First-principles data

Q: What does PBEsol, with the gap widened to HSE06's give for osarsite (OsAsS)?
A: The high-frequency dielectric constant with the band gap corrected to the HSE06 value is 14.9 and the static dielectric constant ε_0 with a scissor correction to the HSE06 gap is 22.2.